First-principles data

[PBE0] In3AlGa2N6 in P31m: calculated Eg^dir = 2.542 eV
[DFT (PBEsol)] tetragonal BaO₂ in I4/mmm: calculated Eg^dir = 2.007 eV
[AM05] HfZr2SiO8 in C2/m, -3% uniaxial strain along [100]: calculated Eg^dir = 2.731 eV
[PBE0@PBE] M'-type LuTaO₄: calculated Eg^dir = 7.058 eV